Compound  Method  Work of separation [J/m²]  Shortest distance across [Å]  Interface dipole [eV]
Cu$_{2}$HgSiTe$_{4}$(001) (I-42m)/BaO$_{2}$(001) (I4/mmm) stack  r2SCAN+rVV10  0.406  2.06  1.11